First-principles data

## zirconium tungsten chromium carbide ZrW2CrC4 [R3m, No. 160]
DFT-PBEsol results
E_form: -0.11 eV atom⁻¹

## Ni-Pt-Pd-Cu compound NiPtPdCu [F-43m, No. 216]
DFT-r2SCAN results
DOS within ~0.2 eV of EF: 0.852 states/eV per atom
Fermi-surface average of vF: 2.674 10⁵ m/s
spin polarization near the Fermi level: -74.51 %
largest local spin magnetic moment μ_spin: 1.039 Bohr magnetons

## lanthanum osmium rhodium silicide La2OsRhSi4 [Amm2, No. 38]
AM05 results
remark: doubtful: it includes the strain energy of another functional's geometry
E_form: -0.89 eV atom⁻¹

## C28H20F4N6 [P21/m], at 3 GPa
optPBE-vdW results
remark: doubtful: the cell isn't fully relaxed
lowest zone-centre optic mode frequency (negative when imaginary): -33.36 cm-1